Task: estimate the rev-vdW-DF2//r2SCAN+rVV10 result for the reaction OH* + H2 → H* + H2O on native oxide of Co metal (wurtzite CoO(0001) model, 5.7 bridging OH groups per nm²) (1.40 nm² cell) (remark: r2SCAN+rVV10 missed its lab check on barriers; this method nearly closes the oxide's gap).
Answer: activation barrier from the adsorbed state 0.29 eV and apparent activation energy relative to the separated reactants 0.24 eV

Task: estimate the rev-vdW-DF2 result for the reaction cyclo[C(CHCH2)CCCHCH]* + O* → cyclo[C(CHCH)CCCHCH]* + OH* on Ru(10-15).
Answer: TS C···H distance (bond cleavage) 1.35 Å, hydrogen-oxygen distance in the activated complex (bond being formed) 1.32 Å, ν‡ (magnitude of the imaginary frequency, fixed slab) 1468 1/cm, net Bader charge of the adsorbate at the transition state -1.82 e and ΔZPE‡ (forward) -0.19 eV

Q: What does DLPNO-CCSD(T)/CBS//B3LYP-D4 plus ωB97M-V/SMD solvation give for the formation of GeH2(OH)2 and SnH4 from H2O and GeH2(OH)(SnH3) in aqueous solution (undissociated molecules at 1 mol/L in pure water, no explicit solvent) (remark: checked against only a few measurements)?
A: The Gibbs free energy change for the reaction at 25 °C is -2.1 kJ/mol.

Q: What does PBE0-D3(BJ)//ωB97X-D3(BJ) give for the unimolecular decomposition of WF5(NH2)(g) to WF4(NH2)(g) and F(g) (remark: not checked against measurements)?
A: The D_0 is 4.30 eV.

Task: estimate the PBEsol on rescaled RPBE geometries result for O at a vacancy trap site in Ni (space group Fm-3m) (ferromagnetic, vacancies in equilibrium, under 1 bar each of H2O and H2, if no compound forms) (remark: not checked against measurements).
Answer: base-10 logarithm of the solid solubility of oxygen at 100 °C in atoms per matrix atom -44.3, base-10 logarithm of the solid solubility of oxygen at 400 °C in atoms per matrix atom -24.9 and base-10 logarithm of the solid solubility of oxygen at 800 °C in atoms per matrix atom -15.8

Task: estimate the rev-vdW-DF2 result for dicobalt hexacarbonyl tert-butylacetylene adsorbed on bare TiN(100) (coverage 0.56 per nm², intact) (remark: the same calculation in r2SCAN+rVV10 missed its lab check; partly dissociated, with a bond stretched by over 18%).
Answer: adsorption energy E_ads (negative = exothermic) -2.18 eV

Task: estimate the TASK result for V_O + N near the interface of a-SiO2 on a-InGaZnO4 (1.6 Å into the amorphous SiO2 from interface 1) (remark: one site in one model; one charge is only metastable; the same calculation in HSE06 missed its lab check).
Answer: +1/0 CTL referenced to the VBM of amorphous InGaZnO4 -0.28 eV

Q: What does r2SCAN on r2SCAN+rVV10 geometries give for an unsupported 8-cation-layer ZrO2 (-111) slab cleaved from the monoclinic P21/c phase (bare) (remark: not checked against measurements)?
A: The E_surf (mean of both faces) is 1.14 J/m², the total energy relative to the bulk m-phase (P21/c) is 196.9 meV per cation and the absolute vacuum-level difference between the two surfaces is 0.00 eV.

Q: What does HSE06 ΔSCF on r2SCAN geometries give for interstitial nitrogen in ordered Hf0.5Zr0.5O2 (space group Pc) (polar orthorhombic phase, Hf and Zr in alternate (001) planes, charge -1, on the O site with 2 Zr at 2.04 to 2.16 Å and 1 Hf at 2.13 Å, atom: O with 1 N at 1.48 Å, 3 Zr at 2.22 to 2.77 Å and 2 Hf at 2.36 to 2.87 Å, part of the defect) (remark: such values missed their lab check)?
A: The O 1s core-level binding energy shift relative to the average over O sites in the perfect crystal is 0.97 eV.

Task: estimate the HSE06 (relaxed in HSE06) + transition-state theory with r2SCAN prefactors result for interstitial hydrogen in low-density amorphous InGaZnO4 (5.53 g/cm³) (mean over sites) (remark: a learned potential made the glass; not checked against measurements; only 10 of 32 sites gave a value; in r2SCAN it would probably ionise first at some sites; a larger cell would probably lower r2SCAN's barrier at some sites).
Answer: log₁₀ Γ (Γ in s⁻¹), minimum-barrier hop from metal-bonded H to hydroxyl, charge -1, T = 100 °C -0.3, log₁₀ Γ (Γ in s⁻¹), minimum-barrier hop from metal-bonded H to hydroxyl, charge -1, T = 250 °C 3.6 and log₁₀ Γ (Γ in s⁻¹), minimum-barrier hop from metal-bonded H to hydroxyl, charge -1, T = 400 °C 5.8

Q: What does RPBE at r2SCAN's lattice give for a substitutional silicon impurity at the gallium site next to a nitrogen self-interstitial in wurtzite GaN (charge 0, Cs symmetry, local vibrational mode: the 3rd highest of 11, mostly of atoms other than the defect's N and Si)?
A: The ν_harm is 834 1/cm.

Q: What does ωB97M-V//ωB97X-D3(BJ) give for gas-phase bond cleavage in CoCl(CO)⁻ yielding Co(CO) + Cl⁻ (remark: not checked against measurements; unsure, as CCSD(T) disagrees; spin-contaminated)?
A: The dissociation energy at 0 K is 2.77 eV.

Q: What does r2SCAN+rVV10//rev-vdW-DF2 give for Ir(CH2CHCH2)2(CH2CCH2)* → Ir(CH2CHCH2)2* + CH2CCH2* on Ir(211) (remark: this method puts whole depositions too far uphill)?
A: The energy of reaction with all species adsorbed separately is -0.53 eV.

Task: estimate the RPBE on r2SCAN+rVV10 geometries result for 1T-PtS2 monolayer, free-standing, with adjacent upper-face and lower-face S vacancies at minimum separation and one Pd atom (remark: not checked against measurements; the empty opening is metastable).
Answer: barrier to cross the sheet from its landing position 2.24 eV

Q: What does r2SCAN meta-GGA give for the B20 CoSi(001) / 4 atomic planes of bcc Ta(110) / B20 CoSi(001) junction (listed from the bottom up, matched at 5:12:5 surface cells, strained by up to 3.2%, each crystal's close-packed rows turned from the last one's by 8° then 8°) (remark: an idealized interface)?
A: The net charge per unit area of the bottom CoSi from Bader analysis is -4.7 e/nm², the Bader charge per area on the Ta (positive = electron loss) is 9.4 e/nm² and the net areal Bader charge of the upper CoSi layer is -4.7 e/nm².

Q: What does ωB97M-V/C-PCM//B3LYP-D4 with no outer waters give for the reaction of [Zn(H2O)6]²⁺ with C7H5N2⁻ in water to give [Zn(C7H6N2)(OH)(H2O)2]⁺ and 3 H2O (ligand, in any protonation state: benzimidazole) (remark: the same calculation in ωB97M-V/SMD missed its lab check)?
A: The log stability constant (log₁₀ K) at 25 °C is 13.3.